Calculations on RhO2H [Pnnm] with r2SCAN yield a calculated density of 6.91 g/cm^3 and an E_coh of 4.38 eV per atom.
Calculations on Co6Rh [R-3] with r2SCAN yield a calculated density of 9.47 g/cm^3, a formation energy ΔEcp relative to the most competing phases of 18 meV atom⁻¹, an E_coh of 4.82 eV per atom and a DOS at EF of 0.76 per eV per atom.
Calculations on Li2TiTe3 [C2/m] with r2SCAN+rVV10 yield a calculated density of 5.09 g/cm^3, a formation energy ΔEcp relative to the most competing phases of 60 meV atom⁻¹ and an E_coh of 3.56 eV per atom.
Calculations on RbBr3 [R-3m] with r2SCAN+rVV10 yield a calculated density of 2.66 g/cm^3, a formation energy ΔEcp relative to the most competing phases of 114 meV atom⁻¹ and an E_coh of 2.27 eV per atom.
Calculations on Y7Fe14Co8 [Fm-3m] with r2SCAN yield a calculated density of 6.77 g/cm^3, an E_coh of 4.63 eV per atom and a DOS at EF of 0.603 per eV per atom.
With r2SCAN+rVV10, we obtain for Tl4HgSeS2 [Cc] a calculated density of 8.81 g/cm^3, a formation energy ΔEcp relative to the most competing phases of 46 meV atom⁻¹ and an E_coh of 2.71 eV per atom.
As measured, Cu5V2O10 (stoiberite, P21/c) has a density of 5 g/cm³. With r2SCAN, we obtain for Cu5V2O10 [C2/m] a calculated density of 3.30 g/cm^3, a formation energy ΔEcp relative to the most competing phases of 33 meV atom⁻¹ and an E_coh of 4.82 eV per atom.
Calculations on CsMnN2 [Fd-3m] with r2SCAN yield a calculated density of 5.49 g/cm^3, an E_coh of 3.70 eV per atom and a DOS at EF of 0.445 per eV per atom.
Calculations on Yb2PI [R-3m] with r2SCAN yield a calculated density of 7.58 g/cm^3, a formation energy ΔEcp relative to the most competing phases of -25 meV atom⁻¹, an E_coh of 3.77 eV per atom and a DOS at EF of 0.63 per eV per atom.
Calculations on Ti6ZnAl [P-6m2] with PBE yield a calculated density of 4.77 g/cm^3, a formation energy ΔEcp relative to the most competing phases of 14 meV atom⁻¹, an E_coh of 4.71 eV per atom and a DOS at EF of 1.45 per eV per atom.
With r2SCAN, we obtain for CoBe4Al [F-43m] a calculated density of 3.87 g/cm^3, a formation energy ΔEcp relative to the most competing phases of -139 meV atom⁻¹ and an E_coh of 4.25 eV per atom.
With r2SCAN, we obtain for CaAu5Si [P4/mmm] a calculated density of 13.24 g/cm^3, an E_coh of 3.71 eV per atom and a DOS at EF of 0.31 per eV per atom.
Calculations on Ca4NH5 [Immm] with r2SCAN yield a calculated density of 1.98 g/cm^3, a formation energy ΔEcp relative to the most competing phases of 52 meV atom⁻¹ and an E_coh of 3.21 eV per atom.
With r2SCAN, we obtain for ZrMo2Ni2B4 [Immm] a calculated density of 7.91 g/cm^3, a formation energy ΔEcp relative to the most competing phases of 141 meV atom⁻¹, an E_coh of 6.18 eV per atom and a DOS at EF of 0.43 per eV per atom.
Calculations on ZnGa2SnAs4 [I-4] with r2SCAN yield a calculated density of 5.40 g/cm^3, a formation energy ΔEcp relative to the most competing phases of 3 meV atom⁻¹ and an E_coh of 3.09 eV per atom.
With r2SCAN+rVV10, we obtain for Tl3AsI6 [Fm-3m] a calculated density of 5.68 g/cm^3, a formation energy ΔEcp relative to the most competing phases of 128 meV atom⁻¹ and an E_coh of 2.27 eV per atom.